Computed values

Q: What does r2SCAN+rVV10 give for wurtzite Al0.75Sc0.25N with Y on 8.33% of the cation sites ((0001) film at -1% biaxial strain, one quasi-random Al32Sc12Y4N48 cell, uniform polarization reversal through the layered hexagonal structure) (remark: not checked against measurements)?
A: The switching barrier is 343.6 meV per formula unit and the energy of the reversed state relative to the start, with the dopants left in place is 14.9 meV per formula unit.

Task: estimate the PBEsol result for polar orthorhombic (Pca21) HfO2 with Ca on 3.12% of the cation sites and compensating vacancies on 1.56% of the O sites (film orientation (111), -2% biaxial strain, single quasi-random Hf31CaO63 supercell, lowest unconstrained path located for switching 32 formula units) (remark: not checked against measurements).
Answer: switching barrier 26.7 meV per formula unit

Task: estimate the r2SCAN+rVV10 result for wurtzite AlN doped with 33.3% In on the cation sites (zero stress, single Al32In16N48 SQS, lowest-energy unconstrained switching path found, 48 f.u. reversed) (remark: not checked against measurements).
Answer: switching barrier 95.4 meV per formula unit

Q: What does PBEsol give for wurtzite GaN doped with 4.17% B on the cation sites (Ga46B2N48 SQS (one configuration), (0001) film strained biaxially by -3%, homogeneous +P to -P or reverse switching through the layered hexagonal structure) (remark: not checked against measurements)?
A: The switching barrier is 610.4 meV per formula unit and the energy of the reversed state relative to the start, with the dopants left in place is 0.0 meV per formula unit.

Q: What does LDA give for Lu/Ta co-substituted Pca2₁ HfO2 (Lu on 3.12% of cation sites, Ta on 3.12% of cation sites) (zero stress, single Hf30LuTaO64 SQS, lowest-energy unconstrained switching path found, 32 f.u. reversed) (remark: not checked against measurements)?
A: The switching barrier is 58.6 meV per formula unit.

Task: estimate the HSE06 on r2SCAN+rVV10 geometries result for wz-Zn0.67Mg0.33O with Ti and compensating vacancies on 2.08% and 2.08% of the cation lattice sites, respectively (zero stress, single Zn30Mg16TiO48 SQS, lowest-energy unconstrained switching path found, 48 f.u. reversed) (remark: not checked against measurements).
Answer: switching barrier 43.6 meV per formula unit

Q: What does PBEsol give for Zn/O co-substituted wurtzite Al0.75Sc0.25N (8.33% of cation sites Zn, 8.33% of anion sites O) (σ = 0, Al32Sc12Zn4N44O4 SQS (one configuration), homogeneous P reversal, wurtzite → h-BN-like → inverted wurtzite) (remark: not checked against measurements)?
A: The switching barrier is 103.0 meV per formula unit and the energy of the reversed state relative to the start, with the dopants left in place is 21.6 meV per formula unit.

Q: What does r2SCAN+rVV10 give for wurtzite AlN doped with 33.3% In on the cation sites (film orientation (0001), -2% biaxial strain, single quasi-random Al32In16N48 supercell, lowest unconstrained path located for switching 48 formula units) (remark: not checked against measurements)?
A: The switching barrier is 99.9 meV per formula unit.

Task: estimate the PBEsol result for polar orthorhombic HfO2 (S.G. 29, Pca21), 4.69% O site vacancies, uncompensated (stress: 0, cell: Hf32O61, polarization switching: homogeneous, path: via tetragonal) (remark: not checked against measurements).
Answer: switching barrier 74.8 meV per formula unit, energy of the reversed state relative to the start, with the dopants left in place 0.0 meV per formula unit and spontaneous polarization (half the charge switched along c) 56.5 μC/cm²

Task: estimate the r²SCAN result for polar orthorhombic (Pca21) Hf0.5Zr0.5O2 with Ga on 6.25% of the cation sites and compensating vacancies on 1.56% of the O sites ((111) film at +1% biaxial strain, one quasi-random Hf15Zr15Ga2O63 cell, uniform polarization reversal through the tetragonal structure) (remark: not checked against measurements; the tetragonal structure is distorted).
Answer: switching barrier 39.0 meV per formula unit, energy of the reversed state relative to the start, with the dopants left in place 33.1 meV per formula unit and spontaneous polarization (half the charge switched along c) 40.0 μC/cm²

Q: What does HSE06 on r2SCAN+rVV10 geometries give for Ce-substituted Pca2₁ HfO2, 6.25% of cation sites (film orientation (111), 0% biaxial strain, single quasi-random Hf30Ce2O64 supercell, lowest unconstrained path located for switching 32 formula units) (remark: not checked against measurements)?
A: The switching barrier is 66.5 meV per formula unit.

Q: What does r²SCAN give for charge-compensated Y/Ga co-doped polar orthorhombic Hf0.5Zr0.5O2 (Pca2_1) with Y on 3.12% and Ga on 3.12% of cation sites and vacancies on 1.56% of O sites (zero stress, single Hf15Zr15YGaO63 SQS, lowest-energy unconstrained switching path found, 32 f.u. reversed) (remark: not checked against measurements)?
A: The switching barrier is 33.6 meV per formula unit.

Q: What does HSE06 on r2SCAN+rVV10 geometries give for ZrO2 (polar orthorhombic, No. 29) doped with Y on 6.25% of cation sites and F on 3.12% of anion sites (σ = 0, Zr30Y2O62F2 SQS (one configuration), homogeneous P reversal through P4_2/nmc) (remark: not checked against measurements)?
A: The switching barrier is 42.0 meV per formula unit.

Q: What does r2SCAN+rVV10 give for wurtzite GaN doped with 33.3% Yb on the cation sites (zero stress, single Ga32Yb16N48 SQS, lowest-energy unconstrained switching path found, 48 f.u. reversed) (remark: not checked against measurements)?
A: The switching barrier is 66.4 meV per formula unit.

Task: estimate the r²SCAN result for HfO2 (polar orthorhombic, No. 29) doped with V on 6.25% of cation sites and N on 3.12% of anion sites (0 GPa, one Hf30V2O62N2 quasirandom supercell, spatially uniform +P to −P switching, cross-plane oxygen motion through Pbcm) (remark: not checked against measurements).
Answer: switching barrier 165.3 meV per formula unit, energy of the reversed state relative to the start, with the dopants left in place 0.1 meV per formula unit and spontaneous polarization (half the charge switched along c) 73.8 μC/cm²

Q: What does LDA give for wurtzite GaN doped with 33.3% Sc on the cation sites (film orientation (0001), -1% biaxial strain, single quasi-random Ga32Sc16N48 supercell, lowest unconstrained path located for switching 48 formula units) (remark: not checked against measurements)?
A: The switching barrier is 89.5 meV per formula unit.

Q: What does LDA give for polar orthorhombic (Pca21) Hf0.5Zr0.5O2 with In on 12.5% of the cation sites and compensating vacancies on 3.12% of the O sites (zero stress, single Hf14Zr14In4O62 SQS, lowest-energy unconstrained switching path found, 32 f.u. reversed) (remark: not checked against measurements)?
A: The switching barrier is 19.5 meV per formula unit.

Task: estimate the LDA result for wz-Al0.67Sc0.33N with Ge and compensating vacancies on 12.5% and 4.17% of the cation lattice sites, respectively (zero stress, single Al24Sc16Ge6N48 SQS, lowest-energy unconstrained switching path found, 48 f.u. reversed) (remark: not checked against measurements).
Answer: switching barrier 42.4 meV per formula unit

Q: What does r²SCAN give for charge-compensated Y/Ti co-doped polar orthorhombic Hf0.5Zr0.5O2 (Pca2_1) with Y on 6.25% and Ti on 3.12% of cation sites and vacancies on 1.56% of O sites (0 GPa, one Zr15Hf14Y2TiO63 quasirandom supercell, spatially uniform +P to −P switching, cross-plane oxygen motion through Pbcm) (remark: not checked against measurements)?
A: The switching barrier is 149.1 meV per formula unit, the energy of the reversed state relative to the start, with the dopants left in place is 7.6 meV per formula unit and the spontaneous polarization (half the charge switched along c) is 68.7 μC/cm².

Q: What does HSE06 on r2SCAN+rVV10 geometries give for Pca2_1 ZrO2:Nb with 12.5% Nb and 3.12% charge-compensating vacancies, both on the cation sublattice (unstressed, a single quasi-random Zr27Nb4O64 supercell, uniform P reversal in which polar and spacer layers trade places) (remark: not checked against measurements)?
A: The switching barrier is 37.0 meV per formula unit.

Q: What does r²SCAN give for Sc-doped wurtzite AlN with Sc on 50% of cation sites, confined to alternate (0001) planes (stress-free Al24Sc24N48 supercell, coherent polarization reversal via the layered hexagonal structure) (remark: not checked against measurements)?
A: The switching barrier is 83.5 meV per formula unit and the energy of the reversed state relative to the start, with the dopants left in place is 0.0 meV per formula unit.

Task: estimate the r2SCAN+rVV10 result for polar orthorhombic (Pca21) HfO2 with Mg on 3.12% of the cation sites and compensating vacancies on 1.56% of the O sites ((111) film at +1% biaxial strain, one quasi-random Hf31MgO63 cell, lowest unconstrained path found for polarization reversal in 32 formula units) (remark: not checked against measurements).
Answer: switching barrier 56.2 meV per formula unit

Q: What does r2SCAN+rVV10 give for wurtzite Al0.67Sc0.33N with Ca on 4.17% of the cation sites and O on 4.17% of the anion sites (stress-free, one quasi-random Al30Sc16Ca2N46O2 cell, lowest unconstrained path found for polarization reversal in 48 formula units) (remark: not checked against measurements)?
A: The switching barrier is 63.6 meV per formula unit.

Q: What does HSE06 on r2SCAN+rVV10 geometries give for polar orthorhombic (Pca21) Hf0.5Zr0.5O2 with Y on 6.25% of the cation sites and compensating vacancies on 1.56% of the O sites ((001) film at +2% biaxial strain, one quasi-random Hf15Zr15Y2O63 cell, uniform polarization reversal through the tetragonal structure) (remark: not checked against measurements; the tetragonal structure is no minimum here, so the path may pass by others)?
A: The switching barrier is 39.3 meV per formula unit.